First-principles data

When the reaction NbI5(gas) + 13/2 Si2H6(gas) ⟶ NbSi2(solid) + 5/4 SiI4(gas) + 39/4 SiH4(gas) is calculated with RPBE//rev-vdW-DF2 (remark: this method missed its lab check, putting depositions too far uphill), the electronic reaction energy ΔEr is -2.21 eV, the ΔG_rxn (200 °C, each gas at 1 bar) is -3.77 eV, the ΔG_rxn (300 °C, each gas at 1 bar) is -4.06 eV and the ΔG_rxn (400 °C, each gas at 1 bar) is -4.32 eV.